Simulation summary

The cerium vacancy (V_Ce) in skutterudite Fe4CeP12 (in the growth that favours it most) was studied in r2SCAN with HSE06 band edges (remark: further charges may be stable), where its energy of defect formation with the Fermi level at the gap centre equals 1.05 eV. Within r2SCAN with HSE06 band edges, chlorine replacing oxygen (Cl_O) in MgO (magnesium oxide) (in the growth that favours it most) (remark: further charges may be stable) is found to have an energy of defect formation with the Fermi level at the gap centre of 1.78 eV. Silicon replacing boron (Si_B) in Cd2B2O5 (cadmium pyroborate) (P-1) (site 2i at 0.33 0.33 0.66, in the growth that favours it most) was studied in r2SCAN with HSE06 band edges, where its energy of defect formation with the Fermi level at the gap centre equals 0.54 eV. Lithium replacing strontium (Li_Sr) in rocksalt strontium telluride (Fm-3m) (in the growth that favours it most) was studied in r2SCAN+rVV10 with HSE06 band edges (remark: further charges may be stable), where its energy of defect formation with the Fermi level at the gap centre equals 0.39 eV. Potassium replacing barium (K_Ba) in BaMoO6Se (P21/c) (in the growth that favours it most) was studied in r2SCAN with HSE06 band edges, where its energy of defect formation with the Fermi level at the gap centre equals 0.38 eV. Within r2SCAN with HSE06 band edges, silicon replacing gallium (Si_Ga) in Al2GaP3 (Cc) (in the growth that favours it most) is found to have an energy of defect formation with the Fermi level at the gap centre of -0.02 eV. Within r2SCAN with HSE06 band edges, the oxygen vacancy (V_O) in PdNa2P2O7 (C2/c) (site 8f at 0.11 0.22 0.01, in the growth that favours it most) (remark: further charges may be stable) is found to have an energy of defect formation with the Fermi level at the gap centre of 1.96 eV. Within r2SCAN+rVV10 with HSE06 band edges, carbon replacing phosphorus (C_P) in In3AsP2 (Cc) (site 4a at 0.38 0.42 0.13, in the growth that favours it most) is found to have an energy of defect formation with the Fermi level at the gap centre of 2.36 eV. Within r2SCAN with HSE06 band edges, nitrogen replacing selenium (N_Se) in Ga2GeSe (I-42d) (in the growth that favours it most) is found to have an energy of defect formation with the Fermi level at the gap centre of 1.63 eV. Within r2SCAN with HSE06 band edges, phosphorus at an interstitial site (P_i) in rutile titanium dioxide (in the growth that favours it most) (remark: further charges may be stable) is found to have an energy of defect formation with the Fermi level at the gap centre of -4.53 eV. The tellurium vacancy (V_Te) in rhombohedral arsenic tritelluride (site 6c at 0 0 0.22, in the growth that favours it most) was studied in r2SCAN+rVV10 with HSE06 band edges (remark: further charges may be stable), where its energy of defect formation with the Fermi level at the gap centre equals 0.73 eV. Lithium replacing zinc (Li_Zn) in ZnAl2Se4 (zinc aluminum selenide) (I-4) (in the growth that favours it most) was studied in r2SCAN with HSE06 band edges (remark: further charges may be stable), where its energy of defect formation with the Fermi level at the gap centre equals -0.01 eV.